Calculations on carbon substituting for oxygen (site 1 of 2) in ScAlO3 perovskite (space group Pnma) (4.17% C) with r2SCAN+D3(BJ)-ATM yield a net magnetic moment of the simulation cell (spin only) of 2 μ_B and a largest atomic spin magnetic moment of 1.044 μ_B.
Calculations on a neutral Cu-on-Ga antisite in CuGaSi2O6 (space group R3) (40-atom cell) with MS1 yield a net magnetic moment of the simulation cell (spin only) of 2 μ_B and a largest atomic spin magnetic moment of 0.389 μ_B.
Calculations on lead substituting for copper in CuH6N2Br (space group C2/c) (1 in 4) with Hartree-Fock yield a net magnetic moment of the simulation cell (spin only) of 1 μ_B and a largest atomic spin magnetic moment of 0.244 μ_B.
Calculations on a neutral Se-on-Pt antisite in a sheet of MnPt2Se6 (27-atom cell) with sX-LDA yield a net magnetic moment of the simulation cell (spin only) of 9 μ_B and a largest atomic spin magnetic moment of 4.395 μ_B.
Calculations on hydrogen substituting for oxygen (next to 1 Ti) in Ruddlesden-Popper Sr2TiO4 (1 in 20) with mBEEF (remark: doubtful) yield a net magnetic moment of the simulation cell (spin only) of 0.111 μ_B and a largest atomic spin magnetic moment of 0.023 μ_B.
Calculations on Li substituting for Au in Zr3Au2Al (space group Fd-3m) (1 in 8) with WC (remark: doubtful: the moment doesn't fit the electron count, so bands are partly filled on this k-mesh) yield a net magnetic moment of the simulation cell (spin only) of 0.737 μ_B and a largest atomic spin magnetic moment of 0.063 μ_B.
With r2SCAN, we obtain for gallium substituting for tin in Hf3Sn2S2Se8 (space group P-3m1) (1 in 6) (remark: doubtful: the moment doesn't fit the electron count, so bands are partly filled on this k-mesh) a net magnetic moment of the simulation cell (spin only) of 0.663 μ_B and a largest atomic spin magnetic moment of 0.131 μ_B.
Calculations on a neutral nitrogen vacancy defect (4-fold site) in Li4Ca3Si2N6 (space group C2/m) (30-atom cell) with r2SCAN yield a net magnetic moment of the simulation cell (spin only) of 1 μ_B and a largest atomic spin magnetic moment of 0.083 μ_B.
With PBEsol+SOC, we obtain for Ba substituting for La in SrLa2O4 (space group Cmcm) (25% Ba) a net magnetic moment of the simulation cell (spin only) of 0.975 μ_B, a largest atomic spin magnetic moment of 0.357 μ_B and a maximum on-site orbital magnetic moment (absolute value) of 0.007 μ_B.
Calculations on Sc substituting for Zn in wurtzite ZnTe (space group P63mc) (1 in 18) with HSE06 (remark: doubtful) yield a net magnetic moment of the simulation cell (spin only) of 1 μ_B.
With r2SCAN, we obtain for P substituting for V (site 1 of 3) in Ba2V3O9 (space group P21) (1 in 6) a net magnetic moment of the simulation cell (spin only) of 2 μ_B.
Calculations on cobalt substituting for tantalum in rhombohedral double perovskite Ba2BiTaO6 (1 in 4) with r2SCAN+rVV10 yield a net magnetic moment of the simulation cell (spin only) of 2 μ_B and a largest atomic spin magnetic moment of 2.356 μ_B.